When Sc<sub>2</sub>PtSi (space group P2<sub>1</sub>/m) is calculated with r2SCAN, the ρλ figure of merit along the worst transport axis is 233 ×10⁻¹⁶ Ω m².
We ran r2SCAN on ScZrFeSi<sub>2</sub> (space group C2/m) and found that its ρλ figure of merit along the worst transport axis is 48.2 ×10⁻¹⁶ Ω m².
We ran r2SCAN on Ni<sub>2</sub>TaGa (space group P6<sub>3</sub>/mmc) and found that its ρλ figure of merit along the worst transport axis is 27.8 ×10⁻¹⁶ Ω m² and its charge-current spin polarization P<sub>j</sub> is 16 %.
When Hf<sub>3</sub>NiPd<sub>3</sub>As<sub>4</sub> (space group Pm) is calculated with r2SCAN, the ρλ figure of merit along the worst transport axis is 340 ×10⁻¹⁶ Ω m².
We ran r2SCAN on Mn<sub>2</sub>Pd<sub>8</sub>S (space group Immm) and found that its ρλ figure of merit along the worst transport axis is 45.3 ×10⁻¹⁶ Ω m².
We ran r2SCAN on La<sub>2</sub>CrC<sub>2</sub> (space group P4<sub>2</sub>/mnm) and found that its ρλ figure of merit along the worst transport axis is 145 ×10⁻¹⁶ Ω m² and its charge-current spin polarization P<sub>j</sub> is -47 %.
When NiZnGe (space group I4/mmm) is calculated with r2SCAN, the ρλ figure of merit along the worst transport axis is 12.3 ×10⁻¹⁶ Ω m².
When La5InTe4 (space group I4/m) is calculated with r2SCAN+rVV10, the ρλ figure of merit along the worst transport axis is 33.9 ×10⁻¹⁶ Ω m².
When LaFeZr<sub>2</sub>N<sub>4</sub> (space group Cmcm) is calculated with r2SCAN, the ρλ figure of merit along the worst transport axis is 100 ×10⁻¹⁶ Ω m².
When HfMn2B2 (space group I4/mmm) is calculated with r2SCAN, the ρλ figure of merit along the worst transport axis is 25.2 ×10⁻¹⁶ Ω m².
When CaYbPBr (space group R3m) is calculated with r2SCAN+rVV10, the ρλ figure of merit along the worst transport axis is 234 ×10⁻¹⁶ Ω m².
We ran r2SCAN on ScRh<sub>6</sub>As<sub>4</sub> (space group P-6m2) and found that its ρλ figure of merit along the worst transport axis is 22.8 ×10⁻¹⁶ Ω m².
We ran r2SCAN on Co<sub>4</sub>Ir<sub>3</sub> (space group P-1) and found that its ρλ figure of merit along the worst transport axis is 9.11 ×10⁻¹⁶ Ω m² and its charge-current spin polarization P<sub>j</sub> is 10 %.
We ran r2SCAN on ZnGe<sub>12</sub>Si<sub>16</sub>P<sub>3</sub> (space group P1) and found that its ρλ figure of merit along the worst transport axis is 171 ×10⁻¹⁶ Ω m².
When Sc3ZrAl4 (space group Pmma) is calculated with r2SCAN, the ρλ figure of merit along the worst transport axis is 37.9 ×10⁻¹⁶ Ω m².
We ran r2SCAN on Sc<sub>2</sub>Cu<sub>4</sub>Zn<sub>5</sub> (space group Fmmm) and found that its ρλ figure of merit along the worst transport axis is 25.8 ×10⁻¹⁶ Ω m².